Q: What does DFT-HSE06 give for a (001)-oriented MgTi4N5 surface in Immm (7.5 Å slab)?
A: The work function is 3.15 eV.

Task: estimate the DFT-HSE06 result for Na incorporated on the Ba sublattice (site 1 of 3) in Ba5Ta4O15 in P-3m1 (1 in every 5 substituted) (remark: doubtful).
Answer: net spin moment of the cell 1 μB

Q: What does PBEsol+DMFT give for a (100)-oriented La3Mn2N5 surface in Immm (3.6 Å slab) (remark: not the ground state)?
A: The largest lasting moment of a d shell in the paramagnet is 3.788 μB and the largest instantaneous moment of a d shell is 3.921 μB.

Task: estimate the SG4 result for Rh incorporated on the Y sublattice in Y2C3N6 in P-1 (1 in every 6 substituted).
Answer: substitution energy 7.82 eV

Task: estimate the r2SCAN+D3(BJ) result for the (10-10) surface of Zr8NO2 in P-3m1 (11.7 Å film).
Answer: calculated band gap 0.00 eV

Task: estimate the DFT-r2SCAN result for a (100)-oriented rutile IrO2 surface (6.7 Å slab) (remark: doubtful: the cells may differ in a second way, such as a distortion that only some of them made, so their differences needn't come from the stated change).
Answer: work function 6.44 eV

Q: What does DFT-PBEsol give for Al incorporated on the Pt sublattice (next to 8 Co and 4 Pt) in Fe3Co2Pt7Ni2 in P4/mmm (dopant: Al, 7.14%)?
A: The density of states within about 0.4 eV of the Fermi level is 1.072 states/eV per atom, the spin polarisation near the Fermi level is -33.89 %, the net spin moment of the cell is 29.74 μB and the largest spin moment on one atom is 2.875 μB.

Task: estimate the DFT-HSE06 result for a (001) film of Ni4ZnO5 (about 7 Å thick ({110} on the underlying cubic axes), with Mn for the outermost Ni).
Answer: net magnetic moment 1.40 μB/atom

Q: What does HSE06+SOC give for Fr2GeP2 in Ibam?
A: The calculated widest gap near the Fermi level is 1.756 eV and the calculated gap between filled and empty levels is 1.756 eV.

Q: What does DFT-r2SCAN give for SrZrPI in R3m (remark: doubtful: the average over energy may be far from the value at the Fermi level itself, and can even change the other way)?
A: The density of states within about 0.4 eV of the Fermi level is 0.564 states/eV per atom.

Q: What does HSEsol+SOC give for a (100)-oriented MgCd2S3 surface in Cmc21 (12.2 Å slab) (remark: doubtful: it includes the strain energy of another functional's geometry)?
A: The surface energy is 0.44 J/m2.

Task: estimate the DFT-PBEsol result for a (010)-oriented VMo2 surface in Cmcm (13.0 Å slab).
Answer: work function 4.61 eV

Q: What does optPBE-vdW give for Ga incorporated on the Sn sublattice in ordered PbSnSe1.5Te0.5 in Pmmm (1 in every 8 substituted) (remark: doubtful: it includes the strain energy of another functional's geometry)?
A: The substitution energy is 0.43 eV.

Task: estimate the MACE-MPA-0 (machine-learned potential) result for Hf6C3O2 in C2/m.
Answer: bulk modulus 206 GPa

Task: estimate the DFT (LDA) result for the (110) surface of Mg3Au2Zn2 in Cmmm (11.9 Å film).
Answer: work function 4.55 eV

Task: estimate the r2SCAN+rVV10 result for La5NS4 in I4/mmm.
Answer: formation energy -2.28 eV/atom

Task: estimate the DFT (LDA) result for a neutral missing Hf atom in HfFe2Ge in Fm-3m (32-atom supercell, elemental reference states) (remark: doubtful: it includes the strain energy of another functional's geometry).
Answer: formation energy 6.26 eV

Task: estimate the DFT-HSE06 result for Y incorporated on the Sc sublattice (next to 2 Hf and 10 Sc) in Sc7Hf2 in P-31m (dopant: Y, 14.3%).
Answer: density of states within about 0.4 eV of the Fermi level 1.103 states/eV per atom

Q: What does DFT-r2SCAN give for Cu incorporated on the Mn sublattice in Nb3MnS6 in P6322 (1 in every 4 substituted)?
A: The lattice constant a is 5.824 Å, the lattice constant c is 12.47 Å, the mean distance from the doped site to its 6 nearest neighbours is 2.460 Å and the change in volume per atom is -0.738 %.

Task: estimate the HISS result for Zn substituting for Au (next to 7 In and 1 Sb) in Au3In4Sb2 in P3m1 (1 in 12).
Answer: density of states within about 0.4 eV of the Fermi level 0.270 states/eV per atom

Task: estimate the DFT-r2SCAN result for N substituting for B in Cr2NiB2 in P4/mbm (1 in 16).
Answer: lattice constant a 5.366 Å, lattice constant c 2.979 Å, mean distance from the doped site to its nearest neighbour 1.638 Å and change in volume per atom -0.153 %

Q: What does DFT-r2SCAN give for Al incorporated on the Mg sublattice in MgPt2 in I41/amd (1 in every 8 substituted)?
A: The density of states within about 0.4 eV of the Fermi level is 0.396 states/eV per atom.

Task: estimate the DFT-HSE06 result for a film with its surfaces parallel to the (110) planes of ScZr4N5 (~10 Å thick ({210} of the parent cubic lattice)).
Answer: calculated band gap 0.00 eV

Task: estimate the HSE12 result for neutral antisite S on the Pt sublattice (next to 6 Se) in SnPt2S2Se4 in P3m1 (36-site supercell).
Answer: calculated widest gap near the Fermi level 0.489 eV and calculated gap between filled and empty levels 0.489 eV

Q: What does DFT-PBEsol give for a film with its surfaces parallel to the (110) planes of Co2AlSi (about 8 Å thick, orientation given in the ordered crystal's axes, with indium in place of the outermost aluminum)?
A: The calculated band gap is 0.00 eV.

Task: estimate the optB86b-vdW+U result for Se substituting for Ge in orthorhombic CuGeO3 in Pmma (12.5% Se) (remark: not the ground state).
Answer: net spin moment of the cell 8 μB and largest spin moment on one atom 0.765 μB

Q: What does DFT-PBEsol give for ordered Mg0.75Zn0.25S0.75Te0.25 in Pmm2?
A: The calculated band gap is 1.28 eV.

Q: What does DFT-PBEsol give for the (110) surface of MnAlSi in I4mm (6.4 Å film)?
A: The surface energy is 2.03 J/m2.

Q: What does DFT-r2SCAN give for a neutral Co-on-Zr antisite (14-fold site) in Zr6CoSe2 in P31m (27-atom cell) (remark: doubtful: the result may have an error that comes from the set-up or the analysis)?
A: The mean outward shift of the defect site's first shell of neighbours is 0.025 Å.

Q: What does r2SCAN-L give for Y4CS3 in I4/mmm?
A: The density of states within about 0.4 eV of the Fermi level is 0.305 states/eV per atom.

Task: estimate the DFT-PBEsol result for the neutral N self-interstitial in ordered Hf1.5Zr0.5N in P-3m1 (36-site supercell).
Answer: density of states within about 0.4 eV of the Fermi level 0.572 states/eV per atom

Task: estimate the DFT-HSE06 result for Mo incorporated on the Zr sublattice in Hf3Zr3IrSb2 in P31m (1 in every 9 substituted).
Answer: density of states within about 0.4 eV of the Fermi level 0.448 states/eV per atom